Within DFT-HSE06, F$_{6}$HfMg [Fm$\bar{3}$m, no. 225] is found to have a frequency of the strongest Raman line in HSE06 of 264 cm⁻¹, a scattering efficiency of the strongest Raman line above 50 cm⁻¹ in HSE06 of 14.4 10⁻⁹ per cm and steradian, a scattering efficiency of all the Raman lines above 50 cm⁻¹, longitudinal ones aside, in HSE06 of 20.5 10⁻⁹ per cm and steradian, a share of the strongest Raman line in the spectrum's area, in HSE06 of 70 % and a highest vibration at Γ, without the longitudinal shift, in HSE06 of 662 cm⁻¹.

Within DFT-HSE06, SrSn3Te4 [R-3m] is found to have a frequency of the strongest Raman line in HSE06 of 66 cm⁻¹, a scattering efficiency of the strongest Raman line above 50 cm⁻¹ in HSE06 of 16145.8 10⁻⁹ per cm and steradian, a scattering efficiency of all the Raman lines above 50 cm⁻¹, longitudinal ones aside, in HSE06 of 31548.0 10⁻⁹ per cm and steradian, a share of the strongest Raman line in the spectrum's area, in HSE06 of 51 % and a highest vibration at Γ, without the longitudinal shift, in HSE06 of 146 cm⁻¹.

orthorhombic-I O$_{2}$Zr [Pbca, no. 61] was studied in HSE06+D3 (remark: with a line 76% as strong at 561 cm⁻¹), where its frequency of the strongest Raman line in HSE06 equals 354 cm⁻¹.

Within DFT-HSE06, Ca$_{2}$O$_{6}$SbTm [P2$_{1}$/c, no. 14] is found to have a frequency of the strongest Raman line in HSE06 of 748 cm⁻¹, a scattering efficiency of the strongest Raman line above 50 cm⁻¹ in HSE06 of 95.3 10⁻⁹ per cm and steradian, a scattering efficiency of all the Raman lines above 50 cm⁻¹, longitudinal ones aside, in HSE06 of 211.0 10⁻⁹ per cm and steradian, a share of the strongest Raman line in the spectrum's area, in HSE06 of 45 % and a highest vibration at Γ, without the longitudinal shift, in HSE06 of 748 cm⁻¹.

NiTeO3 [R-3] was studied in HSE06+D3 (remark: relaxed again to a c axis 7% shorter than its try's), where its frequency of the strongest Raman line in HSE06 equals 800 cm⁻¹, its scattering efficiency of the strongest Raman line above 50 cm⁻¹ in HSE06 equals 819.9 10⁻⁹ per cm and steradian, its scattering efficiency of all the Raman lines above 50 cm⁻¹, longitudinal ones aside, in HSE06 equals 1388.4 10⁻⁹ per cm and steradian, its share of the strongest Raman line in the spectrum's area, in HSE06 equals 59 % and its highest vibration at Γ, without the longitudinal shift, in HSE06 equals 800 cm⁻¹.